Calculated properties

Within RPBE//r²SCAN+rVV10, the etch step (*N)(*O)2SiF + HF(g) + NH3(g) → (*N)(*O)SiF2 + *OH + NH3(g) (HF breaking the Si-O back bond, with NH3 as the proton's relay) on amorphous Si2N2O terminated with 1.7 NH2, 3.4 OH and 3.4 NH groups per nm² (Si with F at 1.59 Å, O at 1.62 and 1.62 Å and N at 1.70 Å in the initial state, 1.62 Å bond ruptured, 1.18 nm² per cell) (remark: r2SCAN+rVV10 missed its lab check on barriers; a higher saddle may lie on the way; its edge-sharing tetrahedra may be unusually reactive; one patch of a glass that a learned potential made; one site of one small amorphous model; the saddle covers only a later part of the step; the surface is metastable, as it has a lower form) is found to have a transition-state energy minus the sum of the isolated reactant energies of 0.10 eV. The band of the bend of OH bonded to Si (mixed with the Si-O stretch of OH bonded to Si; motion of the slab's own bonds; one mode per cell) at the reacting site after the step O-Hf(C5H5)(NMe2)2* → O-HfH(C5H5)(NMe2)* + MeN=CH2 (earlier: HfCp(NMe2)3 binds at O-H and loses NMe2 as HNMe2) on α-cristobalite SiO2(101) surface with 4.9 single silanol groups per nm² (simulation cell of 1.6 nm²) was studied in rev-vdW-DF2 (remark: not checked against measurements; the product may have lower forms), where its out-of-plane IR intensity per cell equals 0.1 km/mol. Within r²SCAN+rVV10, Pca2₁ ZrO2 with 6.25% Lu on cation sites, compensated by vacancies on 1.56% of O sites (epitaxially strained to the (111) plane of the polar phase at +2% biaxial strain, in its own lowest-energy orientation, single Zr30Lu2O63 SQS) is found to have a volume per cation site of 34.87 Å^3 and a half the trace of the in-plane stress tensor (tensile positive) of 5.9 GPa. Within HISS, interstitial H near the SiO2/Si(110) interface (a-SiO2 at 4.4 Å from interface 1, q = +1 with 1 bonded O, q = -1 with 1 bonded Si, Fermi level at E_V(Si), against gas-phase H2 molecules) (remark: one site in one model; its depth differs with its charge; not checked against measurements) is found to have a defect formation energy E_f for q = +1 of 0.55 eV. Within HSE06, an In vacancy in the interface region of Al2O3 on In-terminated InP(001) (interface 1, upper (001) surface of InP, cation-terminated, adjoining Al2O3: site 6.5 Å within InP, bonded to 4 P) (remark: one site in one model; the defect moves or rebonds away from this site; not converged with the cell's size; this method missed its lab check) is found to have an energy of the +1/-3 transition level relative to the valence-band edge of InP of 1.16 eV, a (+1/-3) charge transition level below the CBM of InP of 0.16 eV, a +1/-3 CTL referenced to the VBM of amorphous Al2O3 of 2.94 eV and a trap level (+1/-3) below E_C of a-Al2O3 of 2.50 eV. Tc on Al's site in wurtzite AlN (P63mc) (charge -1, spin 5/2, about C3v symmetry, nucleus: Al with 4 N at 1.85 to 1.90 Å, 3.07 Å from the atom with the most spin, mean of 3 alike) was studied in DD-PBE0 on HSE06 geometries (remark: the isotropic part lacks core polarization), where its ²⁷Al isotropic hyperfine coupling constant equals 2.44 MHz and its ²⁷Al dipolar hyperfine coupling b (A_∥ = a_iso + 2b) equals 0.45 MHz. A F dopant on an O site complexed with an Y dopant on a Zr site in tetragonal ZrSiO4 (I41/amd, no. 141) (ground-state structure at each charge state q) was studied in DD-r²SCAN (remark: not checked against measurements), where its ΔV_rel (q = +1, E_F = E_V) equals 9.9 Å^3 and its V_rel (q = +1, E_F = CBM) equals 14.2 Å^3. Within r2SCAN, an O atom (bonded to 2 In and 2 Zn; 3.91 Å from the defect) at interstitial H (charge -1; as a hydroxyl; nearest metals Zn at 2.4 Å, Zn at 2.5 Å, Zn at 2.7 Å, Zn at 2.8 Å and In at 2.8 Å) in a-In-Zn-O (cation ratio In:Zn = 1:5) (remark: not checked against measurements; a learned potential made the glass; it may ionize in a larger cell; metals trap two of the electrons, and in HSE06 such forms are almost never as stable as charge +1; includes a lasting rearrangement of the glass; without the cell's charged background, about 0.2 eV higher per unit of positive charge; with the core hole its sign may differ) is found to have an O 1s XPS binding energy shift (initial-state approximation) referenced to the mean of all O sites in the defect-free film of 0.31 eV and a ΔE_B(O 1s, initial state) with respect to the same site in the defect-free cell of 0.02 eV. Within HSE06, oxygen interstitial near the heterointerface of an amorphous Al2O3 film on amorphous In3GaZn2O8 (depth of 1.3 Å in amorphous Al2O3 from interface 1, 2 O neighbor(s) in charge state +2, 3 Al neighbor(s) in charge state -2) (remark: one site in one model; a metastable level; includes a wider rearrangement of the stack; the defect moves or rebonds away from this site; not converged with the cell's size; its depth differs with its charge; this method missed its lab check; includes rebonding) is found to have an offset ΔQ of the potential energy minima in the configuration coordinate diagram, 0/-1 of 21.4 amu^½ Å. Within RPBE, interstitial B at the Σ9 (221)[1-10] symmetric tilt grain boundary in fluorite CoSi2 (areal solute density 0.79 atoms/nm²) (remark: not checked against measurements; the solute's site lies off the boundary plane) is found to have a segregation energy at the most favourable site relative to the corresponding bulk CoSi2 site, negative if bound of -0.07 eV. A Ru substitutional in Ge (at the measured lattice, charge -1, spin 1/2, about C3v symmetry, nucleus: Ge with 4 Ge at 2.45 Å, 4.08 Å from the atom with the most spin, mean of 3 alike) was studied in r²SCAN on HSE06 geometries (remark: sensitive to the k-mesh), where its spin density integrated over the atom's Voronoi cell equals 0.034 electrons. gaseous SiCl2(OSiMe3) (name: dichloro(trimethylsiloxo)silicon) was studied in G0W0@ωB97X-D3(BJ)//ωB97X-D3(BJ) (remark: not checked against measurements), where its E_B of occupied level 13 (numbered from the HOMO, degenerate levels grouped) equals 14.5 eV, its E_B of occupied level 14 (numbered from the HOMO, degenerate levels grouped) equals 14.8 eV, its E_B of occupied level 15 (numbered from the HOMO, degenerate levels grouped) equals 14.9 eV, its E_B of occupied level 16 (numbered from the HOMO, degenerate levels grouped) equals 15.0 eV, its E_B of occupied level 17 (numbered from the HOMO, degenerate levels grouped) equals 16.2 eV and its E_B of occupied level 18 (numbered from the HOMO, degenerate levels grouped) equals 18.6 eV. Within r2SCAN, a Si dangling bond (backed by three Si) near the interface of HfO2/SiO2 on Si(001) (0.6 Å into the Si from interface 4, the lower (001) face of Si against SiO2, total charge 0, reaction: Si• + H2 → Si-H + H) (remark: one path at one site in one model; an end point may not be fully relaxed; the same calculation in HSE06 missed its lab check) is found to have a ΔE of reaction, isolated reactants to isolated products of 1.35 eV. a single Ag adatom on bare Si(100), with buckled dimers (p(2×2)) was studied in transition-state theory on r²SCAN+rVV10 (remark: this method missed its lab check on barriers; a lower route may have been missed), where its adatom hop rate per path along the second-easiest diffusion direction at 25 °C equals 4.7 s⁻¹, its adatom hop rate per path along the second-easiest diffusion direction at 100 °C equals 1200 s⁻¹, its adatom hop rate per path along the second-easiest diffusion direction at 250 °C equals 650000 s⁻¹ and its adatom hop rate per path along the second-easiest diffusion direction at 400 °C equals 2.1e+07 s⁻¹. (Ge, Sn)-codoped t-ZrO2 (P42/nmc) with dopants on 6.25% and 6.25% of cation sites, respectively (stress-free, Zr28Ge2Sn2O64 SQS supercell, one configuration) was studied in r2SCAN (remark: not checked against measurements; the cell is held, and may deform if free), where its mean high-frequency relative permittivity equals 4.95. Within transition-state theory on HSE06-D3(BJ)//r²SCAN+rVV10 with a ωB97M-V cluster correction, the reaction O-H* + InMe3 → O-InMe2* + CH4 (first ligand exchange) on 4H-SiC(0001), with one OH on each top Si atom (0.98 nm² cell) (remark: r2SCAN+rVV10 missed its lab check on barriers; on the hexagonally stacked one of this polytype's two terraces) is found to have a log10 of the pseudo-first-order rate constant (s⁻¹) for reaction of a free site with the gas at 1 Torr and 100 °C of 0.4, a log10 of the pseudo-first-order rate constant (s⁻¹) for reaction of a free site with the gas at 1 Torr and 200 °C of 0.2, a log10 of the pseudo-first-order rate constant (s⁻¹) for reaction of a free site with the gas at 1 Torr and 300 °C of 0.1, a log10 of the pseudo-first-order rate constant (s⁻¹) for reaction of a free site with the gas at 1 Torr and 400 °C of 0.0, a log10 of the first-order rate constant in s⁻¹ for barrier crossing from the adsorbed state at 100 °C of 5.0 and a log10 of the first-order rate constant in s⁻¹ for barrier crossing from the adsorbed state at 200 °C of 6.5. Within r²SCAN+rVV10, the band of the antisymmetric Hf-Cl stretch of Cl bonded to Hf (mixed with the antisymmetric In-O stretch of O bonded to Hf and three In; the higher in wavenumber of 2 such; one mode per cell) at the reacting site after the step O-H* + HfCl4 → O-HfCl3* + HCl on hydroxylated cubic bixbyite In2O3(111) at a bridging OH coverage of 3.4 per nm² (simulation cell of 1.8 nm²) (remark: the product may have lower forms) is found to have a d_avg of the bonds involved in the stretching mode of 2.353 Å and a Cartesian force constant of the bonded pair projected onto the bond axis of 12.9 eV/Å². the Si-N cleavage reaction in silicon nitride wet etching by aqueous H2F3⁻ (model cluster Si(NHSiH3)(NH2)2-NH2) (plus 3 explicit H2O, etchant conc. 1 M, proceeding associatively) was studied in PBE0-D3(BJ)/SMD//B3LYP-D4 (remark: this method missed its lab check; ωB97M-V's Si-N barriers are far below those from measured etch rates), where its ΔG‡ at 25 °C (maximum rise in G from the reactants or any prior minimum) equals 29.4 kJ mol⁻¹ and its lg(k/s⁻¹) per bond from Eyring theory at 25 °C and c(etchant) = 1 mol/L equals 7.6. Within LDA, a 6-layer stack of BN in Ab Ca Ab Bc Ab Bc stacking (stacking notation starts at the bottom, capitals mark anions) (remark: not checked against measurements; the LDA lacks long-range dispersion) is found to have a layer-layer binding energy per vdW interface of 10.30 meV/Å^2. Within HSE06 on r²SCAN+rVV10 geometries, monoclinic (P21/c) HfO2 with Y on 12.5% of the cation sites and compensating vacancies on 3.12% of the O sites (clamped to the polar phase's (001) plane at +2% biaxial strain, in its own lowest orientation, one quasi-random Hf28Y4O62 cell) (remark: not checked against measurements) is found to have a highest occupied energy level vs. that of the ferroelectric Pca2_1 film, aligned on the anions of 0.04 eV and a conduction band edge relative to that of the polar Pca21 film, with levels aligned at the anions of -0.05 eV. Within LC-ωPBE-D3(BJ)/SMD//B3LYP-D4, the aqueous oxidation of the Si-H bond of SiH2(CH3)-H (a cluster model of hydrogen-rich SiC or SiCO) by H2O2 (+3 explicit H2O, 1 M etchant, 1-step oxidation) (remark: this method missed its lab check; the change with temperature is unreliable) is found to have a lg(k/s⁻¹) per bond from Eyring theory at 80 °C and c(etchant) = 1 mol/L of -12.4. Within r2SCAN, a Ga atom (bonded to 4 O; 3.50 Å from the defect) at interstitial H (charge +1; as a hydroxyl; nearest metals Ga at 2.4 Å, Ga at 2.5 Å, Zn at 2.5 Å, Ga at 2.6 Å and Ga at 3.4 Å) in a-Ga-Zn-O (cation ratio Ga:Zn = 2:1) (remark: such values missed their lab check; a learned potential made the glass; includes a lasting rearrangement of the glass) is found to have a quadrupole interaction constant C_Q of the ⁷¹Ga nucleus of -6.8 MHz and an asymmetry parameter of the nuclear quadrupole interaction of 0.44. A metal with a share of the trapped electrons at an O vacancy (charge 0) in a-In-Ga-O (cation ratio In:Ga = 3:1) was studied in HSE06 on r²SCAN geometries (remark: such values missed their lab check, which had only other elements; a learned potential made the glass; most sites may ionize in a larger cell; some sites aren't minima in HSE06; some sites include a lasting rearrangement of the glass), where its absolute value of C_Q(¹¹⁵In), averaged over the 14 sites with 5-fold oxygen coordination equals 209 MHz. Within optB88-vdW on rev-vdW-DF2 geometries, an ordered monolayer of the phosphonic acid C12H27O3P (R-PO(OH)2 → RPO3* + H2, R = dodecyl) on clean Ni(111) single-crystal surface (4.81 molecules/nm², 1 per cell) (remark: not checked against measurements) is found to have a SAM formation energy per molecule vs the unfunctionalized surface and gas-phase precursor (negative if exothermic) of -2.18 eV.